compound  system  functional  remark  excess energy over a mechanical mixture of 0.75 perovskite CaTiO₃ and 0.25 perovskite CaHfO₃ [meV per formula unit]
(111)-oriented CaTiO₃/CaHfO₃ perovskite superlattice  3/1 cation-layer stacking, stress-free  HSE06 on r2SCAN+rVV10 geometries  not checked against measurements  50.2